Simulation summary

ZnN₆ (C2), Ge substituting for N (Ge_N) (site 6 of 8), 1 of 48 replaced by r2SCAN meta-GGA → net spin moment of the cell 1 μB, largest spin moment on one atom 0.221 μB
TaAlSi (P3212) by r2SCAN meta-GGA → density of states within about 0.2 eV of the Fermi level 0.388 states/eV per atom
CuTaTi (P4/nmm) by EAM (force field) → elastic constant C44 70.37 GPa, Poisson's ratio (Hill average) 0.333, longitudinal speed of sound in a polycrystal 3.994 km/s, transverse speed of sound in a polycrystal 1.997 km/s, elastic Debye temperature 263.8 K
Ge9C (Imm2), (100) surface, 3.8 Å film by r2SCAN meta-GGA → surface energy 0.80 J/m2
ordered Hg₀.₇₅Zn₀.₂₅S (Cm) by HSE06 hybrid DFT → volume 24.3 Å³/atom
Cd₅Pb₃S₆Te₂ (Cm), neutral Cd-site vacancy (V_Cd) (site 4 of 5), supercell size: 32 atoms, reference: pure elements by r2SCAN meta-GGA → formation energy 1.72 eV
Ni₄RuFe₃Nb₄Mg₄ (P4̄3m) by PET-OMat-S (machine-learned potential) → formation energy -0.04 eV/atom
RhIr (Pmmn), (1 0 0)-oriented surface, 12.1 Å thick film by r2SCAN+SOC → surface energy 2.92 J/m2
ordered Ba₀.₅Ca₀.₅As (P6̄m2), (112̄0)-oriented surface, 11.8 Å thick film by rev-vdW-DF2 → work function 2.89 eV
GaIn₂AlRb₄As₄O₂ (P1) by HSE06 hybrid DFT → formation energy -0.94 eV/atom
Al₄ZnAs₄Se (R3m) by rSCAN → calculated band gap 1.81 eV
ordered NiGa₀.₈Al₀.₂ (P4/mmm), (1 1 0)-oriented surface, 8.2 Å thick film by DFT (PBEsol) (remark: doubtful) → density of states within about 0.2 eV of the Fermi level 0.582 states/eV per atom